* NaNi₂AtO₆ (R3): r2SCAN+U Ni 3d electron count per atom (filled states) 8.2, band center ε_3d − E_VBM of occupied Ni states -2.61 eV, At 6p electron count per atom (filled states) 1.6, band center ε_6p − E_VBM of occupied At states -5.89 eV, O 2p electron count per atom (filled states) 5.0, band center ε_2p − E_VBM of occupied O states -2.62 eV
* HfPtSn (F-43m): r2SCAN meta-GGA Hf 5d electron count per atom (filled states) 2.9, band center ε_5d − E_VBM of occupied Hf states -2.51 eV, Pt 5d electron count per atom (filled states) 8.8, band center ε_5d − E_VBM of occupied Pt states -4.13 eV, Sn 5s electron count per atom (filled states) 1.3, band center ε_5s − E_VBM of occupied Sn states -7.87 eV
* NiAs-type beryllium selenide: r2SCAN meta-GGA Se 4p electron count per atom (filled states) 4.3, band center ε_4p − E_VBM of occupied Se states -3.48 eV
* Na₂AgNiO₄ (P2/m): r2SCAN+U Ag 4d electron count per atom (filled states) 9.1, band center ε_4d − E_VBM of occupied Ag states -4.93 eV, Ni 3d electron count per atom (filled states) 8.1, band center ε_3d − E_VBM of occupied Ni states -3.47 eV, O 2p electron count per atom (filled states) 5.1, band center ε_2p − E_VBM of occupied O states -2.93 eV
* BaPb₄Zr₂Ti₃O₁₅ (Pm): r2SCAN meta-GGA Ba 5p electron count per atom (filled states) 5.9, band center ε_5p − E_VBM of occupied Ba states -10.63 eV, Pb 6s electron count per atom (filled states) 1.8, band center ε_6s − E_VBM of occupied Pb states -5.51 eV, Pb 6p electron count per atom (filled states) 0.9, band center ε_6p − E_VBM of occupied Pb states -3.16 eV
* La2ScInO (P4/mmm): r2SCAN meta-GGA In 5s electron count per atom (filled states) 1.2, mean energy of the filled indium 5s states measured from the Fermi level -5.36 eV, In 5p electron count per atom (filled states) 2.2, mean energy of the filled indium 5p states measured from the Fermi level -1.46 eV, O 2p electron count per atom (filled states) 4.8, mean energy of the filled oxygen 2p states measured from the Fermi level -5.71 eV
* C10H15Cl2CrO (P-1): r2SCAN+rVV10 O 2p electron count per atom (filled states) 4.4, band center ε_2p − E_VBM of occupied O states -4.05 eV, Cl 3p electron count per atom (filled states) 5.4, band center ε_3p − E_VBM of occupied Cl states -2.41 eV
* BiGeTe₃ (P2₁/m): r2SCAN+rVV10 Te 5s electron count per atom (filled states) 1.8, mean energy of the filled tellurium 5s states measured from the Fermi level -10.85 eV, Te 5p electron count per atom (filled states) 4.2, mean energy of the filled tellurium 5p states measured from the Fermi level -2.37 eV